Computed values

Compound  Space group  System  Method  Ionization potential [eV]
ilmenite-type LiTaO3  R-3  (11-20) surface, 10.5 Å film  AM05  6.92